- monoclinic TiSc3N3 (31-1) surface (Cm, #8): r2SCAN surface energy 1.41 J/m²
- triclinic W4Zn4Na2SiO16F6 (P-1, #2): r2SCANh electronic permittivity 3.55, lowest optical vibration at Γ 35 cm⁻¹, highest vibration at Γ, with the longitudinal shift 939 cm⁻¹
- ScSb3Te6 (C2/m): HSE06+D3 volume 30.1 Å³ per atom
- Ag2ZnTiTe4 (I-42m): r2SCAN net magnetic moment 0.00 μB per atom